{"formula": "rutile palladium(II) fluoride", "sg": "P42/mnm, #136", "xc": "HSE06 hybrid DFT", "magnetic moment [μB/atom]": 0.0}
{"formula": "BaSrMo2O6", "sg": "P4/mmm, #123", "xc": "DFT (PBEsol)", "magnetic moment [μB/atom]": 0.0}
{"formula": "Li3Ni2Si2", "sg": "R-3m, #166", "xc": "r2SCAN meta-GGA", "magnetic moment [μB/atom]": 0.0}
{"formula": "La2Bi", "sg": "I4/mmm, #139", "xc": "r2SCAN meta-GGA", "magnetic moment [μB/atom]": 0.3}
{"formula": "Sr3CdO4", "sg": "Pm-3m, #221", "xc": "r2SCAN meta-GGA", "magnetic moment [μB/atom]": 0.0}
{"formula": "NaAgSnTe2", "sg": "P4/nmm, #129", "xc": "HSEsol", "magnetic moment [μB/atom]": 0.0}
{"formula": "NaLi5O3", "sg": "Amm2", "xc": "r2SCAN meta-GGA", "magnetic moment [μB/atom]": 0.0}
{"formula": "Co2Si", "sg": "Pnma", "xc": "r2SCAN meta-GGA", "magnetic moment [μB/atom]": 0.5}
{"formula": "YbPtP", "sg": "P-6m2, #187", "xc": "r2SCAN meta-GGA", "magnetic moment [μB/atom]": 0.0}
{"formula": "Pb2S6O6(SO4)", "sg": "C2", "xc": "DFT (PBE)", "magnetic moment [μB/atom]": 0.0}
{"formula": "LiMgBN2", "sg": "I-4m2", "xc": "r2SCAN meta-GGA", "magnetic moment [μB/atom]": 0.0}
{"formula": "Zr6NiAl2", "sg": "P-62m, #189", "xc": "r2SCAN meta-GGA", "magnetic moment [μB/atom]": 0.0}
{"formula": "barium carbonate (BaCO3)", "sg": "P-421m, #113", "xc": "HSE06 hybrid DFT", "magnetic moment [μB/atom]": 0.0}
{"formula": "lanthanum diiodide (LaI2)", "sg": "I4/mmm, #139", "xc": "r2SCAN+rVV10", "magnetic moment [μB/atom]": 0.0}
{"formula": "Cu2SiSe3", "sg": "Cc", "xc": "r2SCAN meta-GGA", "magnetic moment [μB/atom]": 0.0}
{"formula": "Ti2MoIr3Ga3", "sg": "P63/mcm, #193", "xc": "DFT (PBE)", "magnetic moment [μB/atom]": 0.0}
{"formula": "antifluorite dicalcium silicide", "xc": "DFT (PBEsol)", "magnetic moment [μB/atom]": 0.0}
{"formula": "RbLuSe2", "sg": "R-3m", "xc": "HSEsol", "magnetic moment [μB/atom]": 0.0}
{"formula": "Hf2Mo3Ge4", "sg": "P21/c, #14", "xc": "DFT (PBE)", "magnetic moment [μB/atom]": 0.0}
{"formula": "EuAl2Te4", "sg": "I422, #97", "xc": "r2SCAN meta-GGA", "magnetic moment [μB/atom]": 0.0}
{"formula": "KVBr3", "sg": "Pnma, #62", "xc": "r2SCAN meta-GGA", "magnetic moment [μB/atom]": 0.0}
{"formula": "Tb3TiBi5", "sg": "Imm2, #44", "xc": "r2SCAN+rVV10", "remark": "4f moments left out; the magnetic order is undecided", "magnetic moment [μB/atom]": 0.2}
{"formula": "Li2Ca5B2N6", "sg": "C2, #5", "xc": "r2SCAN meta-GGA", "magnetic moment [μB/atom]": 0.0}
{"formula": "Rb2MnBrCl4", "sg": "P4/mmm, #123", "xc": "r2SCAN+U+rVV10", "magnetic moment [μB/atom]": 0.0}